Relaxed structures from a DFT study of Ta on Hf's site in HfZrO4 (P21)

They can include metastable forms and reference structures, such as a clean host or a free molecule. Learned potentials proposed many of the starting structures, and made any amorphous part.

A periodic cell (Hf15O64TaZr16, charge -2, atomic moments summing to 0.7 μB), relaxed in r2SCAN with forces of up to 0.35 eV/Å left:
96
Lattice="-0.0046 0 10.5321 10.0993 0 5.2652 -0.0023 10.1551 5.266" pbc="T T T"
O 2.158 0.632 1.753
Zr 1.16 2.538 2.412
Zr 3.86 0.042 2.764
O 2.893 3.219 3.301
O 5.211 1.299 3.809
O 0.204 1.27 3.87
O 0.188 6.332 3.88
O 0.187 3.802 4.075
O 2.833 0.739 4.51
O 7.855 0.746 4.559
O 2.89 5.683 4.632
Hf 3.862 2.571 5.075
Hf 1.153 0.024 5.428
Hf 6.17 0.039 5.453
Hf 1.167 5.053 5.475
O 2.089 8.112 5.91
O 2.179 3.232 5.977
O 7.256 3.3 5.979
O 4.915 1.388 6.375
O 4.868 6.415 6.481
O 9.798 1.35 6.561
O 4.861 3.88 6.672
O 2.144 0.678 7.146
O 7.167 0.688 7.212
O 2.128 5.784 7.215
O 7.211 5.825 7.196
Zr 6.187 2.533 7.717
Zr 1.137 7.625 7.747
Zr 6.236 7.671 7.726
Zr 1.253 2.497 7.817
Zr 8.941 0.033 8.009
Zr 8.905 5.082 8.074
Zr 3.879 5.189 8.056
O 7.932 3.25 8.601
O 2.897 3.443 8.587
O 2.892 8.333 8.557
O 7.957 8.33 8.611
O 0.119 1.225 9.113
O 0.169 6.339 9.129
O 5.156 1.284 9.161
O 5.254 6.417 9.156
O 5.276 3.876 9.312
O 0.179 8.899 9.308
O 5.234 8.939 9.306
O 0.181 3.783 9.364
O 2.6 1.239 9.653
O 7.889 0.76 9.813
O 7.906 5.83 9.842
O 2.857 5.879 9.857
Hf 3.887 2.678 10.338
Hf 8.922 2.541 10.364
Hf 8.938 7.64 10.378
Hf 3.876 7.688 10.376
Hf 6.192 0.054 10.678
Hf 1.167 5.091 10.692
Hf 6.227 5.132 10.716
O 2.204 3.346 11.248
O 7.251 3.31 11.229
O 2.154 8.357 11.194
O 7.232 8.36 11.22
O 4.808 1.336 11.701
O 9.883 1.28 11.73
O 4.845 6.403 11.737
O 9.862 6.339 11.75
O 4.866 3.882 11.937
O 9.94 8.907 11.878
O 4.82 8.96 11.921
O 9.939 3.795 11.979
O 7.179 0.739 12.435
O 2.092 5.725 12.46
O 7.19 5.794 12.471
Zr 6.205 2.588 12.998
Zr 1.158 7.596 12.966
Zr 6.191 7.684 12.985
Zr 8.889 0.023 13.317
Zr 8.897 5.066 13.334
Zr 3.829 5.152 13.355
Zr 3.634 10.016 13.626
O 3.056 7.885 13.69
O 7.956 8.305 13.841
O 7.914 3.251 13.876
O 5.268 6.353 14.426
O 5.237 3.833 14.594
O 0.223 8.847 14.554
O 5.31 8.882 14.572
O 7.909 5.812 15.118
Hf 8.919 2.5 15.647
Hf 3.868 7.648 15.591
Hf 8.9 7.639 15.609
Ta 1.523 9.934 15.756
Hf 6.211 5.099 15.975
O 7.247 8.393 16.491
O 9.894 6.382 16.992
O 9.926 3.855 17.209
O 4.874 8.934 17.19
O 9.89 8.91 17.172

A periodic cell (Hf31O128TaZr32, charge -2, atomic moments summing to 0.7 μB), relaxed in r2SCAN:
192
Lattice="10.1016 -10.1551 -0.0009 -10.1016 -10.1551 0.0009 -10.097 0 -10.5312" pbc="T T T"
Hf -13.978 -15.224 -10.364
Hf -8.923 -15.202 -10.363
Hf -14.012 -10.126 -10.367
Hf -8.939 -10.136 -10.365
Hf -3.881 -10.143 -10.359
Hf -13.963 -5.037 -10.351
Hf -8.931 -5.083 -10.341
O -7.998 -2.063 -9.871
O -7.857 -16.923 -9.78
O -2.85 -11.959 -9.839
O -12.945 -11.936 -9.828
O -7.899 -11.92 -9.829
O -12.949 -6.859 -9.829
O -7.925 -6.911 -9.839
O -2.843 -6.881 -9.834
O -5.261 -8.868 -9.353
O -10.292 -13.929 -9.334
O -5.245 -13.93 -9.329
O -10.313 -8.873 -9.336
O -15.383 -8.837 -9.337
O -10.332 -3.814 -9.307
O -5.246 -3.791 -9.312
O -0.154 -11.414 -9.166
O -0.291 -8.804 -9.23
O -10.26 -16.454 -9.125
O -5.208 -16.452 -9.119
O -15.319 -11.405 -9.122
O -10.289 -11.401 -9.133
O -5.234 -11.406 -9.13
O -10.292 -6.346 -9.115
O -5.235 -6.335 -9.132
O -7.924 -19.671 -8.76
O -12.991 -14.514 -8.609
O -7.94 -14.469 -8.602
O -2.903 -14.522 -8.592
O -2.924 -9.469 -8.6
O -13.015 -9.429 -8.613
O -7.961 -9.443 -8.608
O -7.988 -4.432 -8.561
Zr -8.943 -17.782 -8.123
Zr -13.972 -12.679 -8.07
Zr -8.921 -12.656 -8.064
Zr -3.866 -12.667 -8.056
Zr -13.971 -7.584 -8.061
Zr -8.92 -7.599 -8.056
Zr -3.866 -7.606 -8.076
Zr -8.965 -2.549 -8.037
Zr -16.331 -10.129 -7.753
Zr -1.151 -10.125 -7.776
Zr -11.281 -15.215 -7.737
Zr -6.254 -15.206 -7.726
Zr -11.298 -10.13 -7.741
Zr -6.242 -10.13 -7.741
Zr -11.295 -5.07 -7.719
Zr -6.239 -5.058 -7.735
O -7.211 -17.072 -7.199
O -12.266 -11.97 -7.186
O -7.206 -11.97 -7.183
O -2.144 -12 -7.203
O -12.262 -6.909 -7.178
O -7.211 -6.901 -7.197
O -2.169 -6.89 -7.189
O -7.214 -1.834 -7.232
O -9.921 -13.951 -6.672
O -4.881 -13.94 -6.661
O -14.968 -8.866 -6.674
O -9.931 -8.875 -6.674
O -4.888 -8.87 -6.708
O 0.214 -8.889 -6.657
O -4.872 -3.79 -6.666
O -9.936 -3.812 -6.647
O -9.917 -16.507 -6.483
O -4.859 -16.482 -6.461
O -14.967 -11.403 -6.47
O -9.914 -11.407 -6.481
O -4.85 -11.399 -6.476
O 0.185 -11.416 -6.47
O -4.853 -6.327 -6.465
O -9.913 -6.34 -6.44
O -2.215 -14.485 -5.959
O -12.308 -9.402 -5.966
O -7.257 -9.401 -5.974
O -2.208 -9.395 -5.98
O 2.844 -9.419 -6.01
O -7.254 -4.329 -5.955
O -2.202 -4.319 -5.966
O -7.252 -14.495 -5.95
Hf -6.234 -17.756 -5.45
Hf -6.234 -2.521 -5.452
Hf -11.272 -12.675 -5.439
Hf -1.192 -12.684 -5.433
Hf -6.214 -12.649 -5.415
Hf -11.262 -7.612 -5.406
Hf -6.218 -7.599 -5.432
Hf -1.19 -7.618 -5.442
Hf -8.935 -15.251 -5.113
Hf -3.89 -15.215 -5.078
Hf -13.987 -10.133 -5.099
Hf -8.928 -10.147 -5.095
Hf -3.907 -10.123 -5.089
Hf 1.162 -10.136 -5.106
Hf -8.923 -5.093 -5.062
Hf -3.874 -5.063 -5.091
O -2.846 -17.014 -4.562
O -7.938 -11.977 -4.595
O -2.861 -11.939 -4.566
O 2.199 -11.932 -4.583
O 2.173 -6.915 -4.597
O -2.842 -6.848 -4.555
O -2.849 -1.776 -4.569
O -7.889 -6.882 -4.543
O -0.2 -13.96 -4.067
O -5.252 -13.935 -4.058
O -10.294 -8.884 -4.073
O -0.209 -8.879 -4.066
O 4.846 -8.863 -4.08
O -5.164 -8.783 -4.142
O -5.227 -3.755 -4.077
O -0.202 -3.804 -4.072
O -5.249 -16.473 -3.859
O -10.3 -11.422 -3.886
O -5.266 -11.368 -3.877
O -0.185 -11.415 -3.87
O 4.868 -11.395 -3.867
O -5.228 -6.287 -3.855
O -0.193 -6.344 -3.868
O -0.145 -16.514 -3.814
O 2.176 -14.465 -3.361
O -7.948 -9.486 -3.368
O 2.149 -9.443 -3.359
O -2.902 -19.588 -3.348
O -8.005 -14.638 -3.341
O -2.894 -14.517 -3.338
O -2.893 -9.444 -3.336
O -2.889 -4.342 -3.337
Zr -3.879 -17.737 -2.794
Zr -8.928 -12.738 -2.835
Zr 1.177 -12.673 -2.805
Zr -3.909 -12.643 -2.812
Zr -3.914 -7.627 -2.805
Zr 1.178 -7.598 -2.805
Zr -3.853 -2.496 -2.802
Zr -8.836 -7.665 -2.705
Zr -1.189 -15.242 -2.464
Zr -11.288 -10.142 -2.479
Zr -1.198 -10.147 -2.47
Zr 3.86 -10.126 -2.475
Zr -1.195 -5.08 -2.46
Zr -6.213 -4.985 -2.478
Zr -6.252 -15.175 -2.439
Zr -6.446 -10.298 -2.176
O -7.048 -12.424 -2.098
O -2.172 -17.058 -1.921
O -2.152 -11.993 -1.938
O 2.892 -11.967 -1.933
O -2.168 -6.916 -1.93
O 2.898 -6.929 -1.948
O -7.201 -6.714 -1.931
O -2.137 -1.831 -1.914
O -4.822 -13.97 -1.372
O 0.185 -13.963 -1.416
O -9.989 -8.914 -1.429
O -4.938 -8.884 -1.359
O 0.17 -8.883 -1.41
O 5.218 -8.866 -1.416
O -4.848 -3.758 -1.391
O 0.188 -3.826 -1.387
O -4.859 -16.491 -1.204
O 0.205 -16.521 -1.162
O -9.85 -11.463 -1.241
O -4.79 -11.441 -1.219
O 0.193 -11.417 -1.2
O 5.244 -11.394 -1.209
O 0.187 -6.351 -1.192
O -4.822 -6.296 -1.212
O -7.504 -8.93 -0.859
O -2.185 -14.499 -0.683
O 2.854 -14.428 -0.693
O -2.223 -9.407 -0.701
O 2.837 -9.409 -0.708
O 7.871 -9.42 -0.707
O -2.19 -4.332 -0.69
O 2.889 -4.467 -0.639
Hf -1.158 -17.81 -0.16
Hf -6.22 -12.685 -0.197
Hf -1.192 -12.687 -0.181
Hf 3.876 -12.659 -0.164
Hf -1.191 -7.611 -0.178
Hf 3.865 -7.595 -0.185
Hf -6.206 -7.493 -0.181
Hf -1.147 -2.516 -0.155
Ta -8.565 -10.395 -0.01

A periodic cell (Hf15O64TaZr16, charge -5), relaxed in r2SCAN with forces of up to 0.18 eV/Å left:
96
Lattice="-0.0046 0 10.5321 10.0993 0 5.2652 -0.0023 10.1551 5.266" pbc="T T T"
O 2.175 0.7 1.748
Zr 1.186 2.473 2.364
Zr 3.8 0.008 2.714
O 2.858 3.265 3.287
O 5.166 1.274 3.742
O 0.19 1.268 3.845
O 0.186 6.345 3.958
O 0.146 3.821 4.093
O 2.799 0.792 4.455
O 7.827 0.775 4.529
O 2.853 5.714 4.636
Hf 3.805 2.559 5.052
Hf 6.179 0.036 5.407
Hf 1.169 0.045 5.455
Hf 1.126 5.08 5.483
O 2.164 3.322 5.94
O 7.253 3.288 5.968
O 4.956 1.404 6.294
O 2.326 8.233 6.271
O 4.835 6.399 6.502
O 9.707 1.358 6.574
O 4.851 3.867 6.701
O 2.245 0.914 7.015
O 7.152 0.658 7.206
O 7.192 5.804 7.214
O 2.093 5.772 7.253
Zr 6.182 2.509 7.71
Zr 6.204 7.659 7.716
Zr 1.228 2.532 7.774
Zr 1.133 7.644 7.804
Zr 8.934 0.011 7.994
Zr 8.944 5.115 8.071
Zr 3.861 5.186 8.067
O 7.904 3.258 8.588
O 2.869 3.436 8.586
O 7.896 8.309 8.622
O 2.866 8.366 8.722
O 0.012 1.333 8.975
O 5.16 1.275 9.117
O 0.176 6.353 9.205
O 5.245 6.396 9.157
O 5.237 3.853 9.324
O 0.186 8.907 9.345
O 5.241 8.914 9.303
O 0.16 3.826 9.384
O 2.62 1.109 9.604
O 7.878 0.757 9.79
O 7.899 5.811 9.85
O 2.84 5.902 9.887
Hf 8.903 2.541 10.33
Hf 3.835 2.601 10.293
Hf 8.899 7.628 10.41
Hf 3.884 7.698 10.415
Hf 6.168 0.053 10.651
Hf 6.22 5.095 10.706
Hf 1.143 5.124 10.754
O 2.188 3.332 11.208
O 7.226 3.281 11.209
O 7.238 8.362 11.242
O 2.269 8.518 11.326
O 4.805 1.33 11.656
O 9.884 1.287 11.673
O 4.899 6.371 11.711
O 9.856 6.349 11.803
O 9.925 8.849 11.932
O 4.901 8.965 11.861
O 9.898 3.806 11.982
O 4.849 3.874 11.951
O 7.175 0.764 12.411
O 2.093 5.726 12.481
O 7.205 5.773 12.464
Zr 6.178 2.581 12.992
Zr 6.177 7.664 13.013
Zr 1.34 7.724 13.218
Zr 8.879 0.002 13.271
Zr 8.891 5.09 13.385
Zr 3.834 5.201 13.352
O 3.447 7.668 13.483
Zr 3.628 9.902 13.45
O 7.866 3.297 13.872
O 7.971 8.256 13.859
O 5.346 6.294 14.459
O 5.2 3.805 14.62
O 0.021 8.916 14.609
O 5.376 8.88 14.554
O 7.915 5.803 15.156
Hf 3.791 7.637 15.503
Ta 1.65 9.64 15.521
Hf 8.922 2.491 15.622
Hf 8.929 7.643 15.672
Hf 6.197 5.085 16
O 7.274 8.41 16.514
O 9.843 6.368 17.053
O 9.939 3.843 17.227
O 9.925 8.922 17.188
O 4.914 8.953 17.19

A periodic cell (Hf31O128TaZr32, charge -5), relaxed in r2SCAN:
192
Lattice="10.1016 -10.1551 -0.0009 -10.1016 -10.1551 0.0009 -10.097 0 -10.5312" pbc="T T T"
Hf -13.973 -15.218 -10.353
Hf -8.922 -15.204 -10.361
Hf -14.025 -10.135 -10.395
Hf -8.934 -10.128 -10.372
Hf -3.881 -10.138 -10.371
Hf -13.98 -5.063 -10.355
Hf -8.94 -5.083 -10.332
O -7.929 -6.922 -9.853
O -7.85 -16.932 -9.811
O -2.877 -11.959 -9.839
O -12.909 -11.934 -9.821
O -7.89 -11.916 -9.826
O -12.95 -6.865 -9.839
O -2.839 -6.897 -9.841
O -7.769 -1.954 -9.556
O -10.305 -8.873 -9.357
O -5.262 -8.867 -9.374
O -15.358 -8.839 -9.37
O -10.276 -13.919 -9.319
O -5.244 -13.94 -9.336
O -10.32 -3.823 -9.281
O -5.242 -3.794 -9.289
O -0.369 -8.782 -9.198
O -5.209 -16.461 -9.111
O -10.235 -16.445 -9.122
O -0.179 -11.477 -9.121
O -15.261 -11.378 -9.108
O -10.269 -11.395 -9.13
O -5.249 -11.415 -9.143
O -10.297 -6.352 -9.123
O -5.229 -6.339 -9.133
O -7.886 -19.592 -8.73
O -12.971 -14.517 -8.605
O -7.926 -14.462 -8.6
O -2.892 -14.523 -8.603
O -2.944 -9.499 -8.595
O -12.989 -9.415 -8.629
O -7.953 -9.44 -8.63
O -7.994 -4.454 -8.549
Zr -8.911 -17.835 -8.166
Zr -13.965 -12.673 -8.072
Zr -3.87 -12.668 -8.064
Zr -8.913 -12.648 -8.057
Zr -13.98 -7.6 -8.075
Zr -8.91 -7.598 -8.066
Zr -3.849 -7.608 -8.088
Zr -8.948 -2.532 -8.009
Zr -16.373 -10.152 -7.784
Zr -6.232 -10.123 -7.762
Zr -1.133 -10.129 -7.794
Zr -11.258 -15.214 -7.724
Zr -6.254 -15.213 -7.722
Zr -11.3 -10.14 -7.749
Zr -11.285 -5.067 -7.721
Zr -6.222 -5.043 -7.74
O -7.22 -17.044 -7.192
O -12.244 -11.968 -7.178
O -7.199 -11.964 -7.174
O -2.152 -12.016 -7.196
O -12.27 -6.896 -7.19
O -7.201 -6.901 -7.219
O -2.167 -6.881 -7.194
O -7.222 -1.793 -7.1
O -4.869 -13.952 -6.686
O -9.906 -13.935 -6.656
O -14.984 -8.877 -6.701
O -9.94 -8.87 -6.707
O -4.877 -8.874 -6.741
O 0.241 -8.889 -6.657
O -4.856 -3.791 -6.653
O -9.93 -3.819 -6.623
O -9.926 -16.484 -6.456
O -4.857 -16.492 -6.461
O -14.935 -11.418 -6.454
O -9.879 -11.405 -6.476
O -4.832 -11.401 -6.509
O 0.185 -11.412 -6.451
O -9.906 -6.338 -6.456
O -4.858 -6.333 -6.458
O -2.2 -14.489 -5.965
O -12.316 -9.393 -5.981
O -7.258 -9.374 -6.047
O -2.174 -9.382 -6.005
O 2.855 -9.401 -5.982
O -7.25 -4.301 -5.965
O -2.195 -4.315 -5.961
O -7.256 -14.46 -5.936
Hf -6.244 -17.756 -5.458
Hf -11.229 -12.667 -5.4
Hf -1.181 -12.683 -5.427
Hf -6.194 -12.638 -5.415
Hf -11.259 -7.609 -5.431
Hf -6.232 -7.612 -5.434
Hf -1.163 -7.605 -5.447
Hf -6.215 -2.511 -5.435
Hf -8.943 -15.216 -5.071
Hf -3.866 -15.236 -5.096
Hf -13.985 -10.13 -5.108
Hf -8.899 -10.135 -5.077
Hf -3.862 -10.12 -5.129
Hf 1.177 -10.127 -5.105
Hf -8.92 -5.058 -5.077
Hf -3.857 -5.073 -5.09
O -2.848 -17.035 -4.575
O -2.817 -11.931 -4.564
O 2.171 -6.916 -4.598
O -7.871 -6.783 -4.588
O -2.824 -6.846 -4.571
O -2.826 -1.762 -4.558
O 2.216 -11.917 -4.54
O -7.811 -11.831 -4.516
O -5.099 -8.777 -4.201
O -5.187 -13.953 -4.118
O -10.283 -8.88 -4.124
O -0.194 -8.875 -4.075
O 4.844 -8.861 -4.092
O -5.226 -3.776 -4.067
O -0.235 -3.818 -4.052
O -0.193 -13.941 -4.049
O -5.171 -11.355 -3.959
O -5.245 -16.464 -3.856
O -10.258 -11.408 -3.891
O -0.166 -11.405 -3.867
O 4.875 -11.395 -3.867
O -0.187 -6.346 -3.851
O -0.158 -16.498 -3.841
O -5.219 -6.302 -3.842
O -7.818 -9.245 -3.522
O -2.911 -19.579 -3.356
O -2.868 -14.532 -3.351
O 2.182 -14.449 -3.361
O -2.858 -9.441 -3.36
O 2.156 -9.435 -3.351
O -8.003 -14.664 -3.324
O -2.891 -4.354 -3.33
Zr -3.881 -17.731 -2.795
Zr -3.919 -12.658 -2.812
Zr 1.183 -12.661 -2.798
Zr -8.843 -7.643 -2.764
Zr -3.903 -7.641 -2.802
Zr 1.193 -7.582 -2.803
Zr -3.856 -2.511 -2.805
Zr -8.736 -12.614 -2.602
Zr -1.179 -15.228 -2.45
Zr -6.234 -15.112 -2.458
Zr -11.283 -10.168 -2.516
Zr -1.191 -10.154 -2.475
Zr 3.863 -10.125 -2.481
Zr -6.215 -5.004 -2.475
Zr -1.155 -5.035 -2.464
O -6.632 -12.689 -2.33
Zr -6.441 -10.427 -2.348
O -2.12 -12.018 -1.951
O 2.905 -6.919 -1.954
O -2.191 -17.022 -1.928
O 2.896 -11.958 -1.92
O -2.163 -6.911 -1.939
O -7.223 -6.718 -1.931
O -2.187 -1.858 -1.909
O -10.061 -8.83 -1.547
O 0.208 -13.952 -1.404
O -4.911 -8.894 -1.402
O 0.178 -8.88 -1.422
O 5.209 -8.866 -1.431
O -4.851 -3.77 -1.389
O -4.721 -14.017 -1.348
O 0.199 -3.822 -1.318
O -4.86 -16.498 -1.2
O 0.198 -16.487 -1.163
O -4.71 -11.444 -1.25
O 0.207 -11.412 -1.196
O 5.238 -11.395 -1.211
O -4.845 -6.314 -1.206
O 0.19 -6.348 -1.196
O 0.056 -1.265 -1.197
O -7.455 -9.057 -0.919
O -2.147 -14.507 -0.662
O 2.853 -14.423 -0.694
O -2.21 -9.414 -0.714
O 2.84 -9.405 -0.718
O 7.849 -9.406 -0.717
O -2.2 -4.354 -0.688
O 2.888 -4.478 -0.631
Hf -6.278 -12.699 -0.299
Ta -8.414 -10.696 -0.303
Hf -1.147 -17.823 -0.186
Hf -1.182 -12.689 -0.181
Hf 3.878 -12.663 -0.164
Hf -6.239 -7.58 -0.229
Hf -1.195 -7.613 -0.197
Hf 3.866 -7.582 -0.201
Hf -1.185 -2.538 -0.125

A periodic cell (Hf15O64TaZr16, charge -4, atomic moments summing to 0.8 μB), relaxed in r2SCAN with forces of up to 0.38 eV/Å left:
96
Lattice="-0.0046 0 10.5321 10.0993 0 5.2652 -0.0023 10.1551 5.266" pbc="T T T"
O 2.126 0.645 1.73
Zr 1.18 2.487 2.366
Zr 3.819 0.044 2.712
O 2.882 3.239 3.283
O 5.188 1.294 3.775
O 0.201 1.277 3.886
O 0.215 6.35 3.929
O 0.169 3.822 4.086
O 2.814 0.765 4.46
O 7.835 0.765 4.553
O 2.912 5.666 4.66
Hf 3.83 2.566 5.059
Hf 6.163 0.04 5.431
Hf 1.156 0.054 5.445
Hf 1.162 5.075 5.482
O 2.105 8.027 5.94
O 2.173 3.288 5.955
O 7.26 3.285 5.977
O 4.943 1.406 6.325
O 4.872 6.401 6.499
O 9.683 1.374 6.62
O 4.865 3.875 6.693
O 2.225 0.855 7.031
O 7.133 0.644 7.226
O 2.108 5.763 7.248
O 7.22 5.815 7.21
Zr 6.186 2.509 7.719
Zr 1.131 7.634 7.745
Zr 6.227 7.668 7.723
Zr 1.264 2.508 7.799
Zr 8.929 0.025 8.024
Zr 8.945 5.1 8.079
Zr 3.877 5.191 8.064
O 7.924 3.255 8.595
O 2.896 3.455 8.586
O 2.881 8.341 8.574
O 7.918 8.324 8.62
O 0.086 1.26 9.076
O 5.168 1.286 9.153
O 0.181 6.354 9.162
O 5.257 6.414 9.162
O 5.267 3.876 9.318
O 0.185 8.907 9.325
O 5.226 8.937 9.293
O 0.18 3.807 9.373
O 2.624 1.198 9.595
O 7.884 0.763 9.816
O 7.911 5.812 9.847
O 2.855 5.902 9.872
Hf 3.876 2.648 10.307
Hf 8.923 2.554 10.352
Hf 8.907 7.627 10.412
Hf 3.878 7.7 10.379
Hf 6.169 0.06 10.659
Hf 1.161 5.118 10.725
Hf 6.225 5.12 10.721
O 2.21 3.348 11.221
O 7.242 3.301 11.224
O 2.204 8.434 11.247
O 7.212 8.353 11.224
O 4.794 1.337 11.683
O 9.874 1.294 11.726
O 4.865 6.398 11.727
O 9.843 6.332 11.786
O 4.865 3.887 11.947
O 9.902 8.878 11.917
O 4.835 8.955 11.887
O 9.927 3.801 11.981
O 7.164 0.743 12.43
O 2.087 5.733 12.472
O 7.198 5.787 12.475
Zr 6.191 2.588 13.002
Zr 6.181 7.681 12.995
Zr 1.237 7.695 13.089
Zr 8.881 0.018 13.31
Zr 8.906 5.075 13.36
Zr 3.822 5.192 13.361
O 3.26 7.7 13.622
Zr 3.573 9.901 13.551
O 7.897 3.268 13.876
O 7.958 8.273 13.857
O 5.333 6.326 14.459
O 5.226 3.82 14.61
O 0.082 8.853 14.606
O 5.346 8.883 14.556
O 7.933 5.796 15.149
Hf 8.932 2.501 15.64
Hf 3.886 7.631 15.582
Hf 8.919 7.645 15.638
Ta 1.574 9.826 15.596
Hf 6.223 5.077 15.995
O 7.258 8.398 16.5
O 9.891 6.408 17.037
O 9.936 3.86 17.206
O 4.884 8.924 17.175
O 9.903 8.937 17.176

A periodic cell (Hf31O128TaZr32, charge -4, atomic moments summing to 0.8 μB), relaxed in r2SCAN:
192
Lattice="10.1016 -10.1551 -0.0009 -10.1016 -10.1551 0.0009 -10.097 0 -10.5312" pbc="T T T"
Hf -13.963 -15.23 -10.355
Hf -8.918 -15.202 -10.364
Hf -14.028 -10.121 -10.393
Hf -8.94 -10.125 -10.367
Hf -3.891 -10.135 -10.364
Hf -13.976 -5.047 -10.351
Hf -8.926 -5.073 -10.328
O -7.986 -2.179 -9.857
O -7.847 -16.928 -9.802
O -2.887 -11.959 -9.839
O -12.93 -11.938 -9.827
O -7.899 -11.914 -9.829
O -12.952 -6.86 -9.835
O -7.936 -6.929 -9.847
O -2.843 -6.894 -9.836
O -5.275 -8.864 -9.368
O -10.279 -13.921 -9.326
O -5.254 -13.934 -9.334
O -10.317 -8.871 -9.341
O -15.386 -8.839 -9.349
O -10.35 -3.83 -9.285
O -5.233 -3.8 -9.285
O -0.395 -8.779 -9.177
O -5.207 -16.455 -9.117
O -10.243 -16.446 -9.13
O -15.3 -11.412 -9.13
O -10.284 -11.393 -9.128
O -5.256 -11.409 -9.138
O -0.192 -11.448 -9.133
O -10.296 -6.35 -9.12
O -5.232 -6.339 -9.131
O -7.947 -19.665 -8.768
O -12.972 -14.515 -8.603
O -7.934 -14.462 -8.599
O -2.907 -14.519 -8.595
O -2.962 -9.499 -8.587
O -13.013 -9.427 -8.62
O -7.967 -9.443 -8.618
O -8.006 -4.479 -8.53
Zr -8.927 -17.83 -8.167
Zr -13.96 -12.673 -8.066
Zr -3.882 -12.665 -8.059
Zr -8.92 -12.646 -8.061
Zr -13.978 -7.591 -8.065
Zr -8.917 -7.594 -8.061
Zr -3.861 -7.611 -8.079
Zr -8.964 -2.546 -8.051
Zr -16.369 -10.128 -7.796
Zr -6.245 -10.121 -7.753
Zr -1.153 -10.126 -7.775
Zr -11.259 -15.214 -7.728
Zr -6.259 -15.213 -7.725
Zr -11.301 -10.125 -7.741
Zr -11.294 -5.067 -7.721
Zr -6.231 -5.061 -7.729
O -7.214 -17.066 -7.205
O -12.253 -11.961 -7.181
O -7.21 -11.966 -7.171
O -2.164 -12.012 -7.195
O -12.269 -6.905 -7.185
O -7.206 -6.908 -7.204
O -2.174 -6.877 -7.191
O -7.215 -1.826 -7.232
O -9.911 -13.933 -6.658
O -4.883 -13.943 -6.667
O -14.979 -8.863 -6.686
O -9.937 -8.865 -6.68
O -4.891 -8.871 -6.727
O -4.859 -3.789 -6.66
O 0.224 -8.883 -6.646
O -9.936 -3.807 -6.642
O -9.925 -16.486 -6.468
O -4.863 -16.482 -6.459
O -14.959 -11.402 -6.475
O -9.896 -11.399 -6.474
O -4.848 -11.397 -6.491
O 0.18 -11.408 -6.463
O -4.861 -6.331 -6.453
O -9.914 -6.332 -6.448
O -2.21 -14.489 -5.96
O -12.315 -9.393 -5.971
O -7.262 -9.386 -6.023
O -2.197 -9.377 -5.988
O 2.843 -9.412 -6.009
O -7.249 -4.305 -5.963
O -2.191 -4.31 -5.957
O -7.258 -14.478 -5.939
Hf -6.246 -17.754 -5.46
Hf -6.228 -2.51 -5.462
Hf -11.249 -12.661 -5.415
Hf -1.186 -12.68 -5.437
Hf -6.208 -12.641 -5.412
Hf -11.264 -7.601 -5.414
Hf -6.231 -7.611 -5.422
Hf -1.175 -7.599 -5.445
Hf -8.945 -15.222 -5.083
Hf -3.886 -15.22 -5.082
Hf -13.996 -10.123 -5.109
Hf -8.916 -10.122 -5.074
Hf -3.885 -10.122 -5.104
Hf 1.161 -10.122 -5.112
Hf -8.924 -5.063 -5.074
Hf -3.863 -5.065 -5.089
O -2.854 -17.018 -4.568
O -2.838 -11.935 -4.563
O 2.206 -11.92 -4.588
O 2.164 -6.913 -4.603
O -7.879 -6.799 -4.571
O -2.831 -6.84 -4.561
O -2.843 -1.761 -4.569
O -7.871 -11.889 -4.525
O -5.113 -8.773 -4.179
O -5.221 -13.934 -4.076
O -0.199 -13.942 -4.06
O -10.298 -8.869 -4.088
O -0.208 -8.865 -4.065
O 4.838 -8.852 -4.087
O -5.229 -3.754 -4.082
O -0.208 -3.776 -4.043
O -5.254 -16.457 -3.857
O -10.282 -11.389 -3.885
O -5.225 -11.371 -3.918
O -0.175 -11.4 -3.872
O 4.864 -11.384 -3.877
O -0.193 -6.328 -3.858
O -0.154 -16.496 -3.832
O -5.222 -6.287 -3.844
O -7.85 -9.288 -3.491
O -2.916 -19.579 -3.352
O 2.178 -14.44 -3.365
O 2.15 -9.433 -3.361
O -8.016 -14.649 -3.326
O -2.882 -14.524 -3.341
O -2.872 -9.447 -3.343
O -2.888 -4.341 -3.332
Zr -3.889 -17.725 -2.795
Zr 1.179 -12.659 -2.809
Zr -3.904 -12.643 -2.81
Zr -3.907 -7.636 -2.799
Zr 1.185 -7.58 -2.805
Zr -3.863 -2.494 -2.811
Zr -8.847 -12.635 -2.701
Zr -8.827 -7.65 -2.737
Zr -1.18 -15.234 -2.458
Zr -11.296 -10.149 -2.484
Zr -1.189 -10.143 -2.47
Zr 3.858 -10.117 -2.48
Zr -6.215 -4.981 -2.483
Zr -1.169 -5.044 -2.456
Zr -6.254 -15.116 -2.437
Zr -6.499 -10.428 -2.262
O -6.82 -12.652 -2.18
O 2.901 -6.922 -1.957
O -2.183 -17.038 -1.926
O -2.127 -12.007 -1.944
O 2.89 -11.956 -1.936
O -2.158 -6.909 -1.937
O -7.214 -6.692 -1.929
O -2.181 -1.842 -1.913
O -10.016 -8.881 -1.47
O 0.2 -13.951 -1.415
O -4.913 -8.879 -1.372
O 0.177 -8.873 -1.412
O 5.206 -8.857 -1.425
O -4.85 -3.754 -1.392
O -4.746 -13.987 -1.337
O 0.216 -3.812 -1.337
O -4.854 -16.492 -1.204
O 0.202 -16.495 -1.164
O -4.746 -11.439 -1.24
O 0.201 -11.41 -1.197
O 5.231 -11.385 -1.214
O -4.831 -6.293 -1.215
O 0.192 -6.338 -1.193
O 0.1 -1.306 -1.19
O -7.463 -8.987 -0.924
O -2.153 -14.509 -0.667
O 2.852 -14.414 -0.695
O -2.212 -9.41 -0.704
O 2.834 -9.404 -0.715
O 7.85 -9.405 -0.708
O -2.194 -4.349 -0.69
O 2.93 -4.518 -0.599
Hf -1.147 -17.81 -0.173
Hf -6.194 -12.705 -0.205
Hf -1.185 -12.686 -0.178
Hf 3.872 -12.654 -0.168
Ta -8.508 -10.516 -0.179
Hf -1.192 -7.603 -0.188
Hf 3.861 -7.577 -0.198
Hf -6.215 -7.536 -0.222
Hf -1.186 -2.531 -0.123
